LDA run on Cs2SnP2 (space group Ibam) finished: electron band mass = 0.78 mₑ
r²SCAN run on Cd5Cu (space group P4/mmm) finished: DOS within ~0.2 eV of E_F = 0.354 states/eV per atom
PET-MAD-S 1.6 (machine-learned potential) run on MgHg4Se3Te2 (space group R3m) finished: compression modulus = 42 GPa
GGA-PBEsol run on Co3Ni (space group Pm-3m), at 3 GPa finished: calculated bandgap = 0.00 eV
r2SCAN+D3(BJ) run on AgAuS2 (space group C2/m), -1% uniaxial strain along [100] finished: longest Ag bond length in the first coordination shell = 2.446 Å, mean strain normal to the load axis = 0.247 %
GGA-PBEsol run on TaAlW6 (space group P4/mmm) (remark: without LO-TO splitting) finished: highest optical phonon frequency at Γ = 311 1/cm
HISS run on IrCoSi2 (space group Pmn21), on the lattice of IrPdSi2 finished: DOS within ~0.2 eV of E_F = 0.487 states/eV per atom
MS0 run on Pt3Rh (space group Pm-3m), at 2 GPa finished: average volume per atom = 14.3 A^3/atom
EV93 run on In2Ga3AsBi4 (space group Imm2) finished: DOS within ~0.2 eV of E_F = 0.068 states/eV per atom
HISS run on Au2SiS3 (space group Cmc2_1) finished: calculated bandgap = 2.25 eV
r²SCAN run on MAX-phase Mo2GaC, under biaxial strain of +2% in the (0001) plane, other dimensions fixed (remark: without LO-TO splitting) finished: highest optical phonon frequency at Γ = 566 1/cm
HSE06 run on Sc2AlN3 (space group C2/m), lattice fixed to that of Sc2GaN3 finished: calculated bandgap = 1.43 eV
MS1 run on NaZnP (space group P-6m2) finished: calculated smallest direct gap = 1.358 eV
GGA-PBEsol run on BaCu2Sn (space group R-3m), on the lattice of BaAu2Sn finished: DOS within ~0.2 eV of E_F = 0.333 states/eV per atom, average Fermi velocity = 6.062 10⁵ m/s, unscreened plasma energy averaged over polarisation directions = 3.715 eV, ω_p (basal plane) = 4.315 eV, directionally averaged resistivity–mean free path product = 24.65 10⁻¹⁶ Ω m², basal-plane resistivity scaling figure of merit (ρ_0λ) = 18.96 10⁻¹⁶ Ω m²
GGA-PBEsol run on Mg6CdO7 (space group I4/mmm) finished: hole conductivity effective mass (directional harmonic mean) = 0.614 mₑ, isotropic shear modulus μ (Hill approximation) = 99.53 GPa, Hill-averaged Young's modulus = 246.0 GPa, elastic stiffness c11 = 305.4 GPa, elastic stiffness c12 = 71.45 GPa
r²SCAN run on TiAuZn2 (space group F-43m) finished: resistivity ρ at 300 K = 39.4 μΩ·cm
vdW-DF2 run on MoNi4 (space group I4/m) finished: DOS within ~0.2 eV of E_F = 1.148 states/eV per atom
r²SCAN run on ordered Ge0.6Si0.4 (space group R-3m), ε_biax = +4.5% in the (0001) plane finished: average volume per atom = 23.3 A^3/atom
SOGGA run on CdZn4Se4Te (space group R3m), ε_biax = +0.8% in the (11-20) plane finished: energy difference ΔE with respect to the unstrained lattice = 0.807 meV per atom, avg. in-plane stress (+ = tension) = 0.810 GPa
DD-r2SCANH run on LaSc3O6 (space group R3) finished: calculated bandgap = 6.93 eV
MS-PBEl run on BaAgI5Br (space group P1) (remark: doubtful: the average over energy may be far from the value at the Fermi level itself, and can even change the other way) finished: DOS within ~0.2 eV of E_F = 0.509 states/eV per atom
GGA-PBEsol run on MgBeGe2As4 (space group I-4) (remark: without LO-TO splitting) finished: highest optical phonon frequency at Γ = 483 1/cm
PET-OMat-S+D3(BJ) (machine-learned potential) run on ScI3 (space group R-3), ε_biax = -1.5% in the (0001) plane finished: energy difference ΔE with respect to the unstrained lattice = 2.497 meV per atom, avg. in-plane stress (+ = tension) = -0.735 GPa
GGA-PBEsol run on Y2N (space group R-3m) finished: DOS within ~0.2 eV of E_F = 0.887 states/eV per atom, average Fermi velocity = 2.756 10⁵ m/s, unscreened plasma energy averaged over polarisation directions = 3.390 eV, ω_p (basal plane) = 3.878 eV, c-axis Drude plasma frequency = 2.094 eV, directionally averaged resistivity–mean free path product = 15.76 10⁻¹⁶ Ω m²
DD-RSH-CAM run on SrMgSe4 (space group I222) finished: calculated bandgap = 2.16 eV
HSE06 run on Mg3Ir2PdIn3 (space group P-62m) finished: DOS within ~0.2 eV of E_F = 0.335 states/eV per atom
LDA run on Lu5TlWO12 (space group P1) (remark: doubtful) finished: electron band mass = 0.84 mₑ
WC run on Sr2Li2SiGe (space group P4mm) finished: E_f = -0.37 eV atom⁻¹
r²SCAN run on KAs4O6Br (space group P6/mmm) finished: calculated smallest direct gap = 3.810 eV
r²SCAN run on ordered Pt3Si0.5Ge1.5 (space group C2/m) finished: average bond length from Ge to its 7 closest atoms = 2.579 Å, average bond length from Si to its 7 closest atoms = 2.566 Å
RPA@r2SCAN run on LiInTe2 (space group P3m1) finished: E_f = -0.63 eV atom⁻¹
r2SCAN+D3(BJ) run on ordered GaSe0.5S0.5 (space group P1) finished: E_f = -0.75 eV atom⁻¹